Q: What does r²SCAN give for a N substitutional on O adjacent to a N substitutional on O in baddeleyite-type hafnium(IV) oxide (at O sites with 3 Hf neighbors (average 2.08 Å) and 3 Hf neighbors (average 2.08 Å), spin moment 0 μB in the 0 charge state and 1 μB in the -1 charge state, with the -1 charge state in a metastable structure) (remark: it has rearranged away from the named sites; one charge is never the lowest (negative U); such values missed their lab check)?
A: The structural relaxation energy of the q = 0 state from the atomic positions of the q = -1 state is 1.20 eV, the Huang–Rhys factor in charge state 0, starting from the geometry of charge state -1 is 42, the effective mode energy in charge state 0, one-dimensional 0/-1 configuration coordinate is 24 meV and the effective mode energy in charge state -1, one-dimensional 0/-1 configuration coordinate is 22 meV.

Task: estimate the HSE06 result for a Ga vacancy adjacent to a P substitutional on N in wurtzite gallium mononitride (spin magnetic moments of 0 and 1 μB in charge states -1 and -2, respectively) (remark: the same atoms are lower as another defect; a lower electronic state was found; such values missed their lab check).
Answer: structural relaxation energy of the q = -1 state from the atomic positions of the q = -2 state 0.75 eV, Huang–Rhys factor in charge state -1, starting from the geometry of charge state -2 17, effective mode energy in charge state -1, one-dimensional -1/-2 configuration coordinate 39 meV, structural relaxation energy of the q = -2 state from the atomic positions of the q = -1 state 1.20 eV, Huang–Rhys factor in charge state -2, starting from the geometry of charge state -1 42 and effective mode energy in charge state -2, one-dimensional -1/-2 configuration coordinate 26 meV

Q: What does HSE06 give for Na in an interstitial position adjacent to a Ge substitutional on Si in low quartz (silicon(IV) oxide) (N↑ − N↓ equivalent to 0 μB at q = +1 and 1 μB at q = 0, higher-lying local minimum at q = +1) (remark: one charge is never the lowest (negative U); such values missed their lab check)?
A: The structural relaxation energy of the q = +1 state from the atomic positions of the q = 0 state is 2.88 eV.

Q: What does HSE06 give for a B substitutional on Ge in α-quartz germanium(IV) oxide (spin magnetic moments of 1 and 0 μB in charge states 0 and -1, respectively) (remark: such values missed their lab check)?
A: The structural relaxation energy of the q = 0 state from the atomic positions of the q = -1 state is 1.04 eV and the structural relaxation energy of the q = -1 state from the atomic positions of the q = 0 state is 2.29 eV.